Computed values

Calculations on Zn6S2Se3Te (space group P3m1) (+4.5% shear strain between [0001] and [1-100]) with Stillinger-Weber (force field) yield an E_strain of 4.323 meV/atom and a shear stress of 1.342 GPa. Calculations on monoclinic ordered Mg0.5Zn0.5SiN2 (space group P2_1) (+1.5% biaxial strain in the (001) plane) with PET-OMAD-S (machine-learned potential) yield an E_strain of 4.961 meV/atom and an average in-plane stress (tensile positive) of 4.993 GPa. Calculations on orthorhombic ordered Ga0.75Al0.25N (space group Pmc2_1) (-3% uniaxial strain along [100]) with GFN1-xTB (tight binding) yield an E_strain of 5.297 meV/atom and a uniaxial normal stress (compression negative) of -4.416 GPa. Calculations on trigonal ZrW5N6 (space group P-31m) (+1% uniaxial strain along [1-100], other dimensions held) with PET-OMAD-S (machine-learned potential) yield an E_strain of 1.666 meV/atom and a uniaxial normal stress (compression negative) of 5.098 GPa. With SevenNet-0 (machine-learned potential), we obtain for monoclinic BaNi2GeAs (space group C2/m) (-1% uniaxial strain along [010]) an E_strain of 0.414 meV/atom and a uniaxial normal stress (compression negative) of -0.631 GPa. With GFN1-xTB (tight binding), we obtain for NiSi2 (space group Fm-3m) (+1.2% uniaxial strain along [001]) an E_strain of -0.204 meV/atom and a uniaxial normal stress (compression negative) of -0.209 GPa. With GFN1-xTB (tight binding), we obtain for an atomically thin sheet of W3S4Se2 (+1.5% uniaxial strain along a shortest lattice vector) an E_strain of 2.245 meV/atom and a uniaxial membrane stress (negative in compression) of 1.555 N/m. Calculations on tetragonal CsPbBr2Cl (space group P4/mmm) (-2% biaxial strain in the (110) plane) with DFT (PBE) yield an E_strain of 3.706 meV/atom and an average in-plane stress (tensile positive) of -0.710 GPa. Calculations on hexagonal SiO2 (silica) (space group P6_422) (+0.75% uniaxial strain along [1-100]) with BKS (force field) yield an E_strain of 0.326 meV/atom and a uniaxial normal stress (compression negative) of 1.018 GPa. With SevenNet-0+D3(BJ) (machine-learned potential), we obtain for BaSrTi2O6 (space group Cm) (-1.5% uniaxial strain along [010]) an E_strain of 1.843 meV/atom and a uniaxial normal stress (compression negative) of -3.094 GPa. Calculations on trigonal ordered Mg0.125Cd0.375Zn0.5O (space group P3m1) (+2.25% biaxial strain in the (0001) plane) with DFT (PBE) yield an E_strain of 6.192 meV/atom and an average in-plane stress (tensile positive) of 3.177 GPa. Calculations on monoclinic HfZr2O6 (space group C2) (+2.4% uniaxial strain along [100]) with PET-OMat-S (machine-learned potential) yield an E_strain of 1.662 meV/atom and a uniaxial normal stress (compression negative) of 0.949 GPa. Calculations on trigonal LiNiO6Cl (space group P312) (+1% biaxial strain in the (11-20) plane) with PET-MAD-S 1.6 (machine-learned potential) yield an E_strain of 1.109 meV/atom and an average in-plane stress (tensile positive) of 1.848 GPa. Calculations on trigonal ordered SnS1.5Se0.5 (space group P3m1) (+1.5% biaxial strain in the (11-20) plane) with PET-OMat-S+D3(BJ) (machine-learned potential) yield an E_strain of 2.287 meV/atom and an average in-plane stress (tensile positive) of 1.014 GPa. With DFT (PBEsol), we obtain for hexagonal Ti4AlN3 (space group P6_3/mmc) (+1.6% biaxial strain in the (0001) plane, other dimensions held) an E_strain of 8.864 meV/atom and an average in-plane stress (tensile positive) of 8.001 GPa. With PET-MAD-S 1.6 (machine-learned potential), we obtain for orthorhombic MgPb2S2Se (space group Immm) (-3.6% biaxial strain in the (001) plane, other dimensions held) an E_strain of 27.64 meV/atom and an average in-plane stress (tensile positive) of -5.405 GPa. With PET-OMat-S (machine-learned potential), we obtain for cation-ordered wurtzite Zn3WN4 (-3.6% biaxial strain in the (100) plane) an E_strain of 23.52 meV/atom and an average in-plane stress (tensile positive) of -8.085 GPa. With PET-OMat-S (machine-learned potential), we obtain for β-Si3N4 (space group P63/m) (+2.4% uniaxial strain along [11-20]) an E_strain of 5.972 meV/atom and a uniaxial normal stress (compression negative) of 7.601 GPa. With DFT (PBEsol), we obtain for tetragonal ScHf2TaO8 (space group I-4) (+2% biaxial strain in the (001) plane) an E_strain of 12.39 meV/atom and an average in-plane stress (tensile positive) of 9.248 GPa. Calculations on HfSiO4 (space group F-43m) (-2.4% uniaxial strain along [111]) with PET-OMat-S (machine-learned potential) yield an E_strain of 3.202 meV/atom and a uniaxial normal stress (compression negative) of -1.817 GPa. Calculations on rock-salt neodymium monosulfide (+2% biaxial strain in the (001) plane, other dimensions held) with PET-OMat-S (machine-learned potential) yield an E_strain of 12.55 meV/atom and an average in-plane stress (tensile positive) of 3.976 GPa. Calculations on rhombohedral BiRuO3 (space group R3c) (+3% biaxial strain in the (0001) plane, other dimensions held) with MACE-MPA-0 (machine-learned potential) yield an E_strain of 23.22 meV/atom and an average in-plane stress (tensile positive) of 8.995 GPa. With DFT (PBE), we obtain for tetragonal ordered Mg0.25Zn0.75O (space group I-42m) (+1.5% biaxial strain in the (001) plane) an E_strain of 1.616 meV/atom and an average in-plane stress (tensile positive) of 1.425 GPa. With r2SCAN+D3(BJ), we obtain for orthorhombic Na4SeSO8 (space group F222) (-1.2% uniaxial strain along [100]) an E_strain of 0.413 meV/atom and a uniaxial normal stress (compression negative) of -0.880 GPa. Calculations on Fe4CoNi3 (space group P4mm) (+2.4% biaxial strain in the (100) plane, other dimensions held) with PET-OMat-S (machine-learned potential) yield an E_strain of 16.41 meV/atom and an average in-plane stress (tensile positive) of 9.344 GPa. With MACE-MPA-0+D3(BJ) (machine-learned potential), we obtain for monoclinic In4Ga2P3Sb3 (space group Cm) (+1.6% biaxial strain in the (001) plane, other dimensions held) an E_strain of 5.393 meV/atom and an average in-plane stress (tensile positive) of 1.878 GPa. With MACE-MPA-0 (machine-learned potential), we obtain for InGaNSb (space group P3m1) (-2% biaxial strain in the (0001) plane) an E_strain of 4.717 meV/atom and an average in-plane stress (tensile positive) of -1.665 GPa. Calculations on orthorhombic sodium tetrafluoroborate (+0.5% biaxial strain in the (100) plane) with SevenNet-0+D3(BJ) (machine-learned potential) yield an E_strain of 0.128 meV/atom and an average in-plane stress (tensile positive) of 0.344 GPa. Calculations on monoclinic Ni3Cu5 (space group Cm) (+1.5% biaxial strain in the (001) plane) with EAM (force field) yield an E_strain of 3.004 meV/atom and an average in-plane stress (tensile positive) of 2.636 GPa. With PET-OMat-S (machine-learned potential), we obtain for hexagonal Sc4GeAlC2 (space group P-6m2) (-1.5% uniaxial strain along [0001]) an E_strain of 2.235 meV/atom and a uniaxial normal stress (compression negative) of -2.765 GPa. Calculations on an atomically thin sheet of ordered W0.25Mo0.75O3 (+2% uniaxial strain in its plane, at right angles to a shortest lattice vector) with DFT (r2SCAN) yield an E_strain of 3.991 meV/atom and a uniaxial membrane stress (negative in compression) of 4.016 N/m. Calculations on hexagonal TiAl (titanium aluminide) (space group P-6m2) (-1.6% biaxial strain in the (11-20) plane) with PET-OMat-S (machine-learned potential) yield an E_strain of 5.230 meV/atom and an average in-plane stress (tensile positive) of -2.882 GPa.